DFT results

amorphous-phase InGaZnO₄, Ga atom (bonded to 4 O; 3.48 Å from the defect) at interstitial H (charge -1; as H on metal; nearest metals In at 1.9 Å, In at 2.2 Å, Ga at 2.6 Å, Ga at 2.6 Å and Zn at 2.8 Å) / LAK on r2SCAN geometries (remark: such values missed their lab check; a learned potential made the glass; usually not the lowest form at this charge) / ⁷¹Ga quadrupole coupling constant (C_Q) 15.3 MHz